Computed values

Al-doped tetragonal (P42/nmc) Hf0.5Zr0.5O2 with Al on 6.25% of cation sites and compensating vacancies on 1.56% of O sites, ε_xx = ε_yy = -3% referred to the polar phase's (001) plane, this phase's own lowest-energy orientation, one SQS realization, Hf15Zr15Al2O63 | GGA-PBEsol (remark: not checked against measurements; the tetragonal cell is distorted, and is tetragonal only on average) | mean optical permittivity: 5.19
monoclinic (P21/c) HfO2 with Ca on 9.38% of the cation sites and compensating vacancies on 4.69% of the O sites, stress-free, one quasi-random Hf29Ca3O61 cell | GGA-PBEsol (remark: not checked against measurements) | mean optical permittivity: 4.74
tetragonal (P42/nmc) HfO2, clamped to the polar phase's (011) plane at -3% biaxial strain, in its own lowest orientation | LDA (remark: not checked against measurements; the tetragonal cell is distorted, and is tetragonal only on average) | mean optical permittivity: 4.91
(Y,Ga):Hf0.5Zr0.5O2, tetragonal P42/nmc, 6.25% Y plus 6.25% Ga cation-site substitution with compensating vacancies on 3.12% of O sites, zero external stress, random alloy modelled by one Hf14Zr14Y2Ga2O62 SQS | r2SCAN+rVV10 (remark: not checked against measurements; the tetragonal cell is distorted, and is tetragonal only on average; the cell is held, and may deform if free) | mean optical permittivity: 4.78